Calculated properties

## free-standing (1̄11) slab of monoclinic (P21/c) HfO₂ with 6 cation layers, bare, doped with 1 Ta for Hf and 1 N for O per 44 Å² cell, dopants in the second cation layer
one-shot HSE06 on r²SCAN+rVV10 orbitals and geometries results
remark: the same calculation in r2SCAN+rVV10 missed its lab check
segregation energy from the film's middle (negative if favorable): -0.238 eV per Ta